GGA-PBEsol predicts that ordered Mg0.5Zn0.5O (R-3m, no. 166) has an energy relative to the P-3m1 ordering of -3.259 meV atom⁻¹. RPBE predicts that ordered Sc0.5Ga0.5N (P3m1, no. 156) (remark: doubtful: it includes the strain energy of another functional's geometry) has an energy relative to the P-3m1 ordering of 2.962 meV atom⁻¹. rSCAN predicts that TiCrN2 (P3m1) (remark: doubtful: it includes the strain energy of another functional's geometry) has an energy relative to the P-3m1 ordering of -7.643 meV atom⁻¹. WC gives Zr4Al2CN (P312, no. 149) (remark: doubtful: it includes the strain energy of another functional's geometry) an energy relative to the P-3m1 ordering of -17.83 meV atom⁻¹.